r²SCAN run on RbGaS2 (space group C2/c) finished: formation energy = -1.25 eV per atom
r2SCAN+U+rVV10, with faces that a learned potential relaxed and DFT didn't run on Fe4B6O13 (space group I-42m) finished: formation energy of a 5 nm particle, from slabs that a learned potential relaxed and DFT didn't = -2.191 eV per atom
r²SCAN run on Ba16Sr7PtU8O48 (space group I4/m) finished: density = 6.85 g/cm³, energy above competing phases = 41 meV/atom, cohesive energy = 6.12 eV/atom
r2SCAN+rVV10 run on ZnIn2GeP4 (space group I-42m), (103) facet finished: surface energy = 1.01 J/m²